Simulation summary

Fe₂CrCSn (space group P4/mmm), -1% biaxial strain in the (001) plane by r2SCAN+SOC => magnetic moment 0.9 μB/atom
SrCuO2 (space group Cmcm), +2% uniaxial strain along [010], other dimensions held by DFT (r2SCAN) => magnetic moment 0.2 μB/atom
Mn₂CP₂O₂ (space group C2/m) by hybrid DFT (HSE06) => magnetic moment 0.0 μB/atom
UCu₂As₂ (space group P3̄m1) by HSEsol => magnetic moment 0.4 μB/atom
CeNiSi (space group P6₃/mmc), on the lattice of CeNiGe by hybrid DFT (HSE06) => magnetic moment 0.0 μB/atom
CmO₂ (space group Fm3̄m) by PBEsol+SOC => magnetic moment 1.9 μB/atom
CrAu3 (space group Pm-3m), +2% biaxial strain in the (001) plane by hybrid DFT (HSE06) => magnetic moment 1.2 μB/atom
ordered TiCo₂In₀.₅Al₀.₅ (space group P4/mmm) by OFR2 => magnetic moment 0.3 μB/atom
V4ZrS10 (space group P-3m1) by r2SCAN+rVV10 => magnetic moment 0.3 μB/atom
NaCoCl3 (space group Cmc21) by HSE06+D3(BJ) => magnetic moment 0.6 μB/atom
Pb₂CrReO₆ (space group Fm3̄m) by DFT (PBEsol) (remark: doubtful) => magnetic moment 0.1 μB/atom
PdRu₅Ge₃ (space group Amm2), on the lattice of PdPt5Ge3 by DFT (r2SCAN) => magnetic moment 0.3 μB/atom
Ca₂AlCrF₁₀ (space group P1̄), at 6 GPa by DFT (r2SCAN) => magnetic moment 0.2 μB/atom
EuFCl (space group P4/nmm), +2% uniaxial strain along [001], other dimensions held by TASK => magnetic moment 2.3 μB/atom
SrLaVO4 (space group I4mm) by DFT (r2SCAN) => magnetic moment 0.3 μB/atom
MnAu₄Mg₃ (space group I4/mmm) by DFT (r2SCAN) => magnetic moment 0.5 μB/atom
Sr2CrO3H (space group Immm) by DFT (r2SCAN) (remark: not the ground state) => magnetic moment 0.4 μB/atom
Ni₂Au (space group P3̄m1), on the lattice of Rh2Au by r2SCAN+SOC (remark: doubtful) => magnetic moment 0.5 μB/atom
Ir₂CoPt (space group P4mm), spins up-down-up-down by DFT-LDA => magnetic moment 0.0 μB/atom
CoCuAuNi₂ (space group P4mm), +1.6% biaxial strain in the (001) plane by DFT-LDA => magnetic moment 0.5 μB/atom
HgMnCl6 (space group C2/m) by r2SCAN+rVV10 => magnetic moment 0.4 μB/atom
MnAl₂SnO₆ (space group R3) by DFT (PBEsol) => magnetic moment 0.5 μB/atom
cubic perovskite potassium trifluoronickelate by hybrid DFT (HSE06) => magnetic moment 0.0 μB/atom
PtNi₇ (space group P6̄m2) by HISS => magnetic moment 0.8 μB/atom